According to MACE-MPA-0 (machine-learned potential), the Ba-Cu-Sn compound BaCuSn3 in I4mm, tetragonal has a volume of 27.5 Å³ per atom. At the HSE06 level, the Hg_Au defect in Au-In compound AuIn2 in Fm-3m, cubic (1 in 8) shows a density of states within about 0.4 eV of the Fermi level of 0.288 states/eV per atom. At the r2SCAN level, Se substituting for Nb in fergusonite YNbO4 in C2/c (1 in 4) shows a substitution energy of 9.02 eV. At the r2SCAN level, UAsS(1 0 0) in P4/nmm, tetragonal (7.6 Å film) shows a density of states within about 0.2 eV of the Fermi level of 0.698 states/eV per atom, a spin polarisation near the Fermi level of 46.45 % and a largest spin moment on one atom of 2.387 μB. At the HSE06 level, zinc-blende boron monophosphide in F-43m, cubic shows a calculated widest gap near the Fermi level of 1.979 eV and a calculated gap between filled and empty levels of 1.979 eV. As measured, it has a band gap of 2.1 eV (zincblende, 300 K). According to r2SCAN, Pb3Zn2S2Te3(0 1 0) in Cm, monoclinic (8.2 Å film) has an electron affinity of 3.76 eV. At the LDA level, Ca4Cd2AsPSb2 in Cm, monoclinic shows a formation energy of -0.92 eV per atom. According to GAM, As substituting for Te (next to 3 Hf) in a sheet of Hf3SnSe6Te2 (1 in 6) has a density of states within about 0.4 eV of the Fermi level of 0.200 states/eV per atom. At the LDA level, the Ru-Ni-Cu compound RuNiCu in Imm2, orthorhombic shows a density of states within about 0.2 eV of the Fermi level of 1.489 states/eV per atom and a mean Fermi velocity of 2.089 10⁵ m/s. At the vdW-DF-cx level, the W-Pd-Zn compound WPd9Zn2 in P4/mmm, tetragonal (remark: doubtful: it includes the strain energy of another functional's geometry) shows a formation energy of -0.27 eV per atom. According to r2SCAN+rVV10, the zirconium nickel germanide ZrNiGe in P6_3mc, hexagonal has a formation energy of -0.85 eV per atom. At the PET-OMAD-S (machine-learned potential) level, the neutral V_Ge defect (site 1 of 7) in Ge7S2Te5 in Cm, monoclinic (56-atom cell, from the pure elements) shows a formation energy of 0.05 eV. At the PBEsol level, the palladium platinum telluride Pd3PtTe6 in Cm, monoclinic shows a volume of 23.1 Å³ per atom. At the HSE06 level, Hf2Se3 in C2/c shows a calculated band gap of 0.00 eV. According to r2SCAN+D3(BJ)+SOC, a (11-20)-oriented surface of calcium platinum phosphide CaPtP in P-6m2, hexagonal (16.1 Å film) has a density of states within about 0.2 eV of the Fermi level of 0.509 states/eV per atom. According to PBEsol, CdSb2 in P-3m1 has a bulk modulus of 51 GPa. At the SOGGA level, the neutral Mn_Co defect (next to 3 Ga and 5 Mn) in Mn-Co-Ga compound Mn2Co3Ga in P-3m1, trigonal (36-atom cell) (remark: doubtful) shows a density of states within about 0.4 eV of the Fermi level of 0.686 states/eV per atom, a spin polarisation near the Fermi level of 70.30 %, a net spin moment of the cell of 46.01 μB and a largest spin moment on one atom of 2.698 μB. According to TM, a (0 0 1)-oriented surface of Ti-W compound Ti3W in Cmcm, orthorhombic (4.4 Å film) has a work function of 4.12 eV. According to PET-OMAD-S (machine-learned potential), the La-Y-Al-Ga compound LaYAlGa in I-4m2, tetragonal has an energy of mixing from LaYAl2 and LaYGa2 in the Fm-3m structure of 8.018 meV/atom. According to r2SCAN, the Si_Ga defect (next to 4 N) in Ga2NP in R3m, rhombohedral (1 in 16) has a substitution energy of 0.19 eV. At the PBEsol level, a (11-20)-oriented surface of Ru-Co-Cu compound RuCo3Cu in R3m, rhombohedral (6.3 Å film) shows a density of states within about 0.2 eV of the Fermi level of 1.092 states/eV per atom, a spin polarisation near the Fermi level of -35.90 % and a largest spin moment on one atom of 1.861 μB. According to HISS, the (100) surface of Li2SrAsH in Cmcm (8.4 Å film) has a calculated smallest direct gap of 2.232 eV. At the HSE06 level, the strontium titanium tin oxide Sr3Ti2SnO9 in P-3m1, trigonal shows a calculated widest gap near the Fermi level of 4.188 eV and a calculated gap between filled and empty levels of 4.188 eV. At the r2SCAN level, anti-B-sesquioxide-type trimagnesium dinitride(1 0 0) in C2/m, monoclinic (15.3 Å film) shows a calculated smallest direct gap of 1.111 eV. Measurements on bulk Mg3N2 (anti-bixbyite, Ia-3) find a band gap of 2.8 eV.